1. decomposition of adsorbed CHCHO to adsorbed HCO and adsorbed CH on the W(110) surface: harmonic transition-state theory on r2SCAN+rVV10//rev-vdW-DF2 (remark: the same calculation in rev-vdW-DF2 missed its lab check on barriers) log10 of the rate constant of the forward reaction in s⁻¹ at 200 °C 6.9, log10 of the rate constant of the forward reaction in s⁻¹ at 300 °C 7.9, log10 of the rate constant of the forward reaction in s⁻¹ at 400 °C 8.7, log10 of the backward rate constant in site⁻¹ s⁻¹ at 300 °C and unit coverages -1.7
2. SnP3 (space group R-3m), r2SCAN structure: r2SCAN Sharvin conductance per unit area through the (0001) plane 0.337 ×10¹⁵ S/m², Sharvin conductance per unit area through the (10-10) plane 0.238 ×10¹⁵ S/m², Sharvin conductance per unit area through the (11-20) plane 0.244 ×10¹⁵ S/m², Sharvin conductance per unit area through the (10-11) plane 0.262 ×10¹⁵ S/m²
3. InGaZnO4 (space group P2/m), Zn_In center, Ga and Zn ordered in rows, charge 0, spin 1/2, on the In site with 6 O at a mean 2.19 Å, about C2h symmetry, nucleus: Zn with 6 O at 2.04 to 2.29 Å, part of the defect, 2.04 Å from the atom with the most spin: HSE06 (remark: the isotropic part lacks core polarization) zinc-67 hyperfine interaction along the principal axis of weakest coupling -83.5 MHz, principal component of A(⁶⁷Zn) with the second-largest absolute value -83.9 MHz, principal component of A(⁶⁷Zn) with the largest absolute value -129 MHz
4. electron ionization of gaseous CH2FCF2 with neutral loss of CF2 to leave CH2F⁺ and 2 free electrons, parent molecule: 1,1,2-trifluoroethyl radical: r2SCAN-D4//ωB97X-D3(BJ) (remark: not checked against measurements) thermochemical threshold at 0 K 11.82 eV
5. Cl-covered Si(001)-2×1, band of the Ge-Si stretch of Si bonded to three Cl and Ge (mixed with the skeletal bend at Si bonded to three Cl and Ge; symmetric Si-Cl stretch of Cl bonded to Si; one mode per cell) at the reacting site after the step SiCl2(g) + Cl* → SiCl3* (at a surface Ge atom next to Si), 2.4 nm² cell: PBEsol (remark: the product may have lower forms) harmonic frequency ω 312 cm^-1
6. AlN (space group P6_3mc), As_N at the (0001) I1 stacking fault, charge 0: r2SCAN net atomic charge of As from Bader analysis, site nearest the fault plane -2.30 e, d_min(As–X) at the site nearest the fault plane, X = any neighboring atom 2.232 Å, Bader charge on As in the bulk-like region far from the fault -2.31 e, shortest bond length of As in the bulk-like region away from the fault 2.228 Å, relaxation volume far from the fault 17.8 Å³
7. gas-phase reaction MoO2(tBu-amd)2 + H2 → MoO2H(tBu-amd) + HtBu-amd, tBu-amd: N,N'-di-tert-butylacetamidinato: transition-state theory on PBE0-D3(BJ) (remark: not checked against measurements) log10(k_obs/s⁻¹) under pseudo-first-order conditions, 100 Pa co-reactant, 200 °C -11.3, log10(k_obs/s⁻¹) under pseudo-first-order conditions, 100 Pa co-reactant, 300 °C -8.8, log10(k_obs/s⁻¹) under pseudo-first-order conditions, 100 Pa co-reactant, 400 °C -7.0
8. heavily P-doped 4H-SiC (P6_3mc) with 2.78% substitution on the Si sublattice (1.3×10²¹ cm⁻³), periodic array of neutral dopants, site beside 4 C (quasi-cubic), at the undoped r2SCAN lattice, site symmetry 3m, no spin-orbit coupling: LAK on r2SCAN geometries (remark: not checked against measurements; another form is close in energy, and other methods may prefer it) shift of the valence band maximum on doping, referenced to the host atomic cores -0.041 eV, remaining spectral weight at the top of the valence band 98 %, P contribution to the valence band maximum 0.6 %, dopant-induced CB edge shift (host-core reference) -0.084 eV, spectral weight retained by the conduction band edge 99 %, percentage contribution of phosphorus to the conduction band minimum (CBM) 5.7 %
9. deposition of solid Ru from Ru(CO)5 vapor with release of 5 CO(g): ωB97M-V with measured sublimation enthalpies (remark: this method missed its lab check) ΔHr at 298 K 1.41 eV
10. an isolated pair of neutral N and Zn atoms, lowest electronic state found, the interaction energy over the bare nuclei's repulsion: scalar-relativistic r2SCAN (remark: not checked against measurements) Coulomb screening factor for atoms 0.9 Å apart 0.0141, Coulomb screening factor for atoms 1 Å apart 0.00972, Coulomb screening factor for atoms 1.1 Å apart 0.00643, Coulomb screening factor for atoms 1.2 Å apart 0.00408, Coulomb screening factor for atoms 1.3 Å apart 0.00246, Coulomb screening factor for atoms 1.4 Å apart 0.00139
11. pristine RuAl(110), C atom (bonded to 3 H and Pt) of intact adsorbed Pt(MeCp)Me3, coverage 1.00 per nm²: r2SCAN ΔSCF on r2SCAN+rVV10 geometries (remark: not checked against measurements; partly dissociated, with a bond stretched by over 18%; at best metastable, as a reacted form is lower) C 1s BE shift (adsorbate-free surface WF added, ref. C bonded to 3 H and Pt in MeCpPtMe3 gas) -1.04 eV, initial-state part of the C 1s shift (relative to C bonded to 3 H and Pt in gaseous Pt(MeCp)Me3, after adding the adsorbate-free surface's work function) 1.04 eV, final-state (screening) part of the C 1s shift (relative to C bonded to 3 H and Pt in gaseous Pt(MeCp)Me3, after adding the adsorbate-free surface's work function) -2.08 eV
12. cubic BAs, Ga_B center: DD-RSH-CAM only thermodynamically stable charge state 0.00 e
13. the aqueous cleavage of the Si-O bond of Si(CH3)(OH)2-OSiH3 (a cluster model of a low-k organosilicate) by acid hydrolysis with H3O⁺, 3 further explicit waters, etchant at 1 mol/L, associative path: ωB97M-V/SMD//B3LYP-D4 (remark: this method missed its lab check; probably too high, as the hydronium must stay beside the bond) electronic energy ΔE of the prereaction complex referenced to the free reactants -38.6 kJ/mol, E_elec rel. to isolated reactants (TS1, Si-O formation, 2 × H transfer) 22.4 kJ/mol, electronic energy of the intermediate (IM, adduct) relative to the separated-reactant asymptote 21.0 kJ/mol, relative electronic energy of transition state 2 (Si-O scission and H transfer, separated reactants as zero) 27.7 kJ/mol, electronic energy of the exit-channel complex relative to the separated-reactant asymptote -20.6 kJ/mol
14. gaseous AlF(NH2), name: amidofluoroaluminium: ωB97X-D3(BJ) zero-point energy EZP 0.748 eV, lowest normal-mode frequency (harmonic) 214 cm^-1, highest ν_harm 3701 cm^-1
15. a free-standing (110) film of 6 cation layers cut from monoclinic (P21/c) HfO2, bare: HSE06 on r2SCAN+rVV10 geometries (remark: not checked against measurements; the k-mesh can miss a band edge) E_vac − E_VBM averaged over both surfaces 6.79 eV, E_vac − E_CBM averaged over both faces 1.59 eV, calculated band gap (counting any surface states) 5.2 eV
16. Cu at the symmetric Σ7 [-111] tilt grain boundary on the (321) plane in bcc Mo, substituting for Mo 0.8 Å from the boundary plane, one solute atom per 0.93 nm²: r2SCAN (remark: this method missed its lab check) impurity segregation energy with respect to the substitutional position in bulk Mo (negative = attractive) -0.42 eV
17. Mn_Cu substitutional defect at the Σ5 (310)[001] symmetric tilt GB in CuAl2 (θ), one solute atom per 0.91 nm²: RPBE (remark: not checked against measurements) solute-induced change in the work of separation per solute atom in the Rice-Wang model, lowest-energy site on either fracture surface (negative = embrittling) 0.31 eV
18. Heusler Rh2CuSn (space group Fm-3m): RPBE + Boltzmann transport (remark: the same calculation in r2SCAN missed its lab check) electron mean free path λ at 295 K, from the ρλ product and the phonon-limited resistivity 26.0 nm, current-weighted average mean free path of electrons at 295 K 31.1 nm
19. adsorbed SiF2 on Si/Ti-terminated Ti5Si3(0001): optB88-vdW//rev-vdW-DF2 (remark: the same calculation in rev-vdW-DF2 missed its lab check on binding energies; the program warned about an electronic state) harmonic Gibbs free energy of adsorption at 10 Pa and 200 °C -1.31 eV, harmonic Gibbs free energy of adsorption at 10 Pa and 300 °C -1.05 eV, harmonic Gibbs free energy of adsorption at 10 Pa and 400 °C -0.78 eV
20. rutile SnO2 (space group P42/mnm), Gd on Sn's site: r2SCAN with HSE06 band edges + a polaron self-interaction correction (remark: this method missed its lab check on levels) zero-phonon line for electron capture in charge state 0 1.97 eV, lattice reorganization energy λ (e⁻ capture, initial q = 0) 1.06 eV, avg. phonon energy (e⁻ capture at q = 0) 49 meV, lower limit on the Huang–Rhys factor for electron capture by a center of charge 0 21.8, classical barrier for nonradiative electron capture in the 0 charge state 0.19 eV, spectral width of the emission at T = 300 K (e⁻ capture, initial q = 0) 0.63 eV
21. beta-Si3N4, Sb_N center, on the N site with 3 Si neighbours at a mean 1.74 Å, net spin 0 μB at charge 0 and 1 μB at charge -1: HSE06 (remark: it has rearranged away from the named sites; one charge is never the lowest (negative U); such values missed their lab check) PL FWHM (0 K, hole capture, initial charge -1) 0.71 eV
22. one substitutional zinc atom on the molybdenum sublattice 1.2 Å below the hexagonal MoSi2(10-11) surface terminated by silicon, Zn relaxes off the site: rev-vdW-DF2 (remark: this method missed its lab check on pure metals) E_sub (Zn replacing Mo, solid Zn and Mo as references) 1.59 eV, segregation energy relative to the equivalent site 4.6 Å below the surface (negative if this site is favored) -1.74 eV
23. isolated system of one neutral barium atom and one neutral platinum atom, lowest electronic state found, classical scattering by the repulsive part of the potential, by centre-of-mass energy: scalar-relativistic ωB97M-V (remark: not checked against measurements) momentum-transfer cross section at 100 eV 5.62 Å², momentum-transfer cross section at 300 eV 3.82 Å², momentum-transfer cross section at 1000 eV 2.27 Å², momentum-transfer cross section at 3000 eV 1.28 Å²
24. α-Al2O3 (space group R-3c), Pb_Al center, charge +1: PBEsol on-site force constant of Pb along the softest direction 23.6 eV/Å², intermediate principal on-site spring constant k_mid of lead 34.7 eV/Å², on-site force constant of Pb along the stiffest direction 34.7 eV/Å²